DFT-r2SCAN run on TiRhPdIn in #119 finished: quadrupole coupling size (In) = 5.54 MHz, highest NQR line (In) = 0.923 MHz
r2SCAN+U run on BiMoO4 in Pnc2 finished: elastic constant (C11) = 226 GPa, elastic constant (C12) = 120 GPa, elastic constant (C13) = 58.4 GPa, elastic constant (C22) = 205 GPa, elastic constant (C23) = 79.7 GPa, elastic constant (C33) = 128 GPa